DD-PBE0 on HSE06 geometries predicts that Hg on the Al site (Hg_Al) in AlN (charge 0, spin 1/2, about C3v symmetry, nucleus: Al with 4 N at 1.87 to 1.89 Å, 1.89 Å from the atom with the most spin, mean of 3 alike) has a quadrupole coupling eQVzz/h of ²⁷Al of 4.70 MHz and a net spin on the atom (in its Voronoi cell) of -0.002 electrons.
DFT (r2SCAN) gives S bound to the Si vacancy in Ni₂Si (space group Pnma) (S coordinated by 9 Ni) (remark: not checked against measurements; the small cell strains the interstitial, raising its energy) a binding energy of interstitial S to the vacancy (positive if they attract, without zero-point energy) of 4.64 eV and a binding energy of interstitial S to the vacancy (positive if they attract, with zero-point energy) of 4.65 eV.